Crystal  Symmetry  Case  Functional  Remark  Result
Mg2NiO3  P-3m1  -  r²SCAN+U  -  E_form -2.44 eV atom⁻¹
Ti3Ru4Sb2  R3m  -  the RPA on the bulk modulus (on r²SCAN's orbitals)  -  bulk modulus K calculated within the RPA 212 GPa
ScGa2N3  C2/m  no spin  r2SCAN  -  E_form -0.82 eV atom⁻¹
Cr2Mo2Te5  P-1  -  r²SCAN+rVV10  the magnetic order is undecided  maximum local moment m_max 3.58 μ_B; magnitude of the spin polarization at the Fermi level 39 %
K2MgSiO4  C222_1  -  HSE06  -  calculated band gap 5.57 eV
Zr4PtSi4  C2/m  (20-1) surface  r2SCAN  -  E_surf 1.94 J/m²
LuScTcAu  P4/nmm  -  PBEsol  -  shear modulus G 41 GPa; Young's modulus 110 GPa
Y2ZnRuO6  P21/m  -  HSE06  the magnetic order is undecided  net magnetization 0.20 Bohr magnetons per atom
MnNi6Be3Si2  P4/mmm  -  r2SCAN  -  maximum local moment m_max 3.72 μ_B; volume magnetization μ_0M 0.00 T; magnitude of the spin polarization at the Fermi level 0.00 %; lowest energy among non-FM spin configurations, referenced to FM -52 meV per magnetic atom
Ta3Ir3Bi2  Cm  -  r²SCAN+rVV10  -  ρ_calc 15.34 g/cc; E_compound − E_competing phases 46 meV atom⁻¹; DOS(E_F) 0.56 per eV per atom
FeScTiO5  P-1  -  r²SCAN+U  -  net magnetization 0.00 Bohr magnetons per atom
NaCaOsReO6  P2_1  -  HSE06  -  calculated lowest direct bandgap 1.18 eV; ρ_calc 7.90 g/cc; E_compound − E_competing phases 127 meV atom⁻¹
SrCuSb2O5  P1  -  r2SCAN  -  calculated lowest direct bandgap 2.17 eV
CoNiAs  Amm2  double counting: fixed, bands: r2scan, kelvin: 600  r²SCAN+DMFT at 600 K with a fixed double counting, paramagnetic  -  E_g (DMFT, paramagnetic) 0.0 eV; largest long-lived local moment along one axis in paramagnetic DMFT 0.29 μ_B; largest single-axis instantaneous local moment from dynamical mean-field theory 1.45 μ_B
PdInF5  C2  -  r2SCAN  -  maximum local moment m_max 1.39 μ_B; volume magnetization μ_0M 0.00 T; lowest energy among non-FM spin configurations, referenced to FM -85 meV per magnetic atom
Ti9Co8Sn3C6  P4/mmm  (001) surface  r2SCAN  -  E_surf 2.22 J/m²